DFT-PBEsol predicts that the LuO<sub>3</sub>V perovskite(001) surface (7.7 Å slab) has a net spin moment of 0.40 μB/atom. vdW-DF3-opt2 gives the tetragonal In<sub>5</sub>Rh<sub>2</sub>Zn(001) surface in P4<sub>2</sub>/m (10.7 Å slab) a vacuum work function of 4.43 eV.